First-principles data

When the gas-phase dissociative electron attachment e⁻ + BH2(OSiMe3) → BH2 + OSiMe3⁻ is calculated with r2SCAN-D4//ωB97X-D3(BJ) (remark: not checked against measurements), the thermochemical onset at 0 K is 3.46 eV.
When the reaction SiH2Cl2(g) → SiH2Cl* + Cl* (dissociative adsorption; SiH2Cl goes to the Sn atom and Cl to the Si atom) at the two atoms of one dimer (bare Si and bare Sn) on otherwise H-saturated Si(001)(2×1) (surface cell area 2.36 nm²) is calculated with HSE06-D3(BJ)//r2SCAN+rVV10 (remark: not checked against measurements), the E_ads before reaction (negative = bound) is -0.54 eV and the reaction energy from separated reactants to product is -1.98 eV.
We ran DD-PBE0 on oxygen interstitial (O_i) in a-In-Ga-Zn-O with In:Ga:Zn = 3:1:1 (site relaxing to an O–O peroxide dimer in the 0 charge state, with neighbors Ga at 1.97 Å and In at 2.19 Å on one end, Zn at 2.01 Å and In at 2.20 Å on the other) (remark: a learned potential made the glass; not checked against measurements, and a related check on crystals missed; a single hole may be bound too weakly; one site in one model; a lower form of another sort isn't counted) and found that its effective electron–electron correlation energy U is -1.41 eV.
We ran r²SCAN on Ca at the Hf position in monoclinic hafnium(IV) oxide (M_tot = 0 μ_B at q = 0, M_tot = 1 μ_B at q = -1, metastable state at q = -1) (remark: one charge is never the lowest (negative U); from an extrapolated curve; such values missed their lab check) and found that its relaxation energy in charge state 0, from the equilibrium geometry of charge state -1 is 3.58 eV.
We ran r2SCAN + T-matrix and Boltzmann transport on C on As's site in zinc-blende AlAs (space group F-43m) (charge -1, no free-carrier scattering, 1e20 defects/cm³) (remark: this method missed its lab check on dopants that give free carriers; the defect's scattering is probably a little low) and found that its phononic thermal conductivity k_ph at 200 K is 66.2 W/(m·K), its phononic thermal conductivity k_ph at 400 K is 37.3 W/(m·K) and its phononic thermal conductivity k_ph at 600 K is 26.2 W/(m·K).
We ran r2SCAN+rVV10 on WF6 adsorbed on Mo(110)-(2×1)-O with 0.5 ML O in threefold hollows (non-dissociative adsorption, θ = 0.89 nm⁻²) and found that its net atoms-in-molecules (Bader) charge on the adsorbate is -0.36 e and its adsorbate-induced work function change is 0.60 eV.
When gaseous MoCp (name: (cyclopentadienyl)molybdenum) is calculated with PBE0-D3(BJ)//ωB97X-D3(BJ) (remark: not checked against measurements), the VEA is 0.83 eV, the electron affinity E(optimized neutral) − E(optimized anion) is 0.97 eV and the VDE of the anion is 1.05 eV.
We ran HSE06-D3(BJ) on the band of the antisymmetric Si-C stretch of CH3 bonded to Si (mixed with the rock of CH3 bonded to Si; 2 modes per cell) at the reacting site after the step O-H* + SiMe3Cl → O-SiMe3* + HCl on α-Al2O3(0001) (hydroxylated, bridging OH: 15.3 nm⁻²) (1.4 nm² supercell) (remark: such values missed their lab check in r2SCAN+rVV10; the product may have lower forms) and found that its harmonic band position averaged over modes with intensities as weights is 676 1/cm.